[DFT-PBEsol] BaPdCd (P4/nmm): incompressibility = 36 GPa
[DFT (r2SCAN)] La3Fe4Si2B2I (I-4m2), no spin: volume = 19 Å^3/atom
[DFT (r2SCAN)] rocksalt HfC, Sc at infinite dilution: E_sol(Sc_Hf) = -1.09 eV, E_sol(Sc_Hf) at the solubility limit = 0.11 eV, relaxation volume of Sc on the Hf site = 0.2 Å^3, Sc–vacancy binding energy for Sc on the Hf site = 0.32 eV
[DFT (r2SCAN)] (211) Zr₃Zn₁₇ surface (Im-3): γ_surf = 1.3 J m⁻²
[DFT (r2SCAN)] Zn₃V₂O₈ (R-3m): D_calc = 4.93 g/cc, cohesion energy = 4.94 eV atom⁻¹ [observed: Zn3V2O8 (Cmce): density 5000 kg/m³]
[r2SCANh] Li12Hf5TiN12 (P1): calculated SOC-corrected band gap = 2.54 eV, D_calc = 6.82 g/cc, energy relative to the most stable decomposition products = 11 meV/atom
[DFT (r2SCAN)] Hf₄N₅ (C2/m): volume = 13 Å^3/atom
[DFT (r2SCAN)] UB₆O₁₂ (P-1): shear modulus = 26 GPa, elastic modulus (E) = 62 GPa
[r2SCAN+rVV10] (111) MgV₂O₆·2H₂O surface (C2/m): γ_surf = 0.5 J m⁻²
[hybrid DFT (HSE06)] Ca9Y2O12 (C2/m): calculated bandgap = 5.3 eV
[r2SCAN+rVV10, with faces that a learned potential relaxed and DFT didn't] SrPdO₃ (Pbca): formation energy of a 5 nm nanoparticle from MLIP-relaxed slabs (no DFT relaxation) = -1.575 eV atom⁻¹
[DFT (r2SCAN)] rock-salt AgF (Fm-3m), (100) surface: r2SCAN E_ads(H₂, molecular) = -0.08 eV
[DFT (r2SCAN)] TiMoAl₂Si₂ (F222): incompressibility = 156 GPa
[r2SCAN+rVV10] CaHgSn₂As₂ (P-3m1): ΔHf = -0.5 eV atom⁻¹
[DFT (r2SCAN)] YSnI5 (C2/m), (041) surface: γ_surf = 0.1 J m⁻²
[DFT (r2SCAN)] Ti(SO₄)(OH)₂ (P2₁/c): D_calc = 2.42 g/cc, cohesion energy = 4.77 eV atom⁻¹ [observed: Ti(SO4)(OH)2 (orthorhombic): density 2.71 g/cm³ (298 K)]
[DFT (r2SCAN)] Ba₄Mo₃Se₇ (Fm-3m): volume = 30 Å^3/atom
[a learned potential, on a structure that the potential relaxed and DFT didn't] Mg3Mn2O6 (C2/m): equilibrium volume V0 from ML force field relaxation only (no DFT relaxation) = 10.17 Å^3/atom, MLFF formation energy E_form of the MLFF-optimised structure without DFT re-optimisation = -2.616 eV atom⁻¹, energy relative to competing phases from a machine-learning potential, on a geometry optimized with the potential but not with DFT = 30 meV/atom
[r2SCAN+rVV10] AcI3 (P63/mmc): ΔHf = -1.7 eV atom⁻¹
[BEEF-vdW, on RPBE's structures] (211) CaRh₄As₂ surface (P4₂/mnm): E_ads(H) from BEEF-vdW = -0.68 eV, E_ads(S) from BEEF-vdW = -1.97 eV, E_ads(H) − E_ads(S) (BEEF-vdW) = 1.28 eV
[DFT-PBEsol] rutile VO2 (P42/mnm): D_calc = 4.78 g/cc, energy relative to the most stable decomposition products = -9 meV/atom, density of states at the Fermi level = 0.49 per eV per atom [observed: density 4.65 g/cm³ (C4 (rutile type))]
[r2SCAN+U] V3O4 (I41md), (101) surface, on: cation (remark: with the H2O split): E_ads(H₂O) on a metal or metalloid ion = -2.28 eV, ΔΔE_ads(CO − H₂O) at a metal/metalloid ion site = 1.06 eV
[optB86b-vdW] BSCl (Pnma): sliding energy barrier = 3.68 meV/Å^2, energy barrier for interlayer sliding at the more resistant gap if two exist = 3.68 meV/Å^2
[DFT (r2SCAN)] KCuSe (P6₃/mmc): D_calc = 4.18 g/cc, energy relative to the most stable decomposition products = 13 meV/atom, cohesion energy = 3.23 eV atom⁻¹